At the PBEsol level, Cs4CuBr3 in Cmmm shows a Debye temperature from elastic constants of 108.3 K.
According to PET-OMAD-S (machine-learned potential), Ag4B4TeSSe6 in P1 has a Debye temperature from elastic constants of 236.8 K.
At the PBEsol level, Ti4TaFe5 in P4/mmm, #123 shows a Debye temperature from elastic constants of 460.6 K.
According to PET-OMat-S (machine-learned potential), Sc4PN3 in Pm-3m, #221 has a Debye temperature from elastic constants of 700.8 K.